Simulation summary

At the rev-vdW-DF2 level, the reaction Cu(Me-amd)* + H* → Cu* + HMe-amd* on Al/Cu-terminated η2-CuAl(001) (axes b < c < a) (HMe-amd: N,N'-dimethylacetamidine, Me-amd: N,N'-dimethylacetamidinate) (remark: the saddle is only one stage's, and another may be higher; DFT didn't follow the whole path) shows a Cu-N distance in the transition state (breaking bond) of 2.35 Å, a N-H distance in the transition state (forming bond) of 1.08 Å, a magnitude of the transition state's imaginary frequency (rigid slab) of 60 cm-1, a net Bader charge on the adsorbate in the transition state of -0.88 e and a zero-point correction to the forward barrier of 0.08 eV.